| formula | case | theory | remark | I_IR per cell (E ⊥ surface) [km/mol] |
|---|---|---|---|---|
| low-cristobalite SiO₂(101) (single-silanol coverage: 4.9 nm⁻²) | band of the O-H stretch of OH bonded to Hf (the lower in wavenumber of 2 such; one mode per cell) at the reacting site after the step Hf-O-H* + SiH(NMe2)3 → Hf-O-SiH(NMe2)2* + HNMe2 (earlier: HfCl4 binds at O-H and loses Cl as HCl, then H2O replaces the grafted group's Cl with OH, releasing HCl (three times)), A_cell = 1.6 nm² | r²SCAN+rVV10 | not checked against measurements; the product may have lower forms | 7.3 |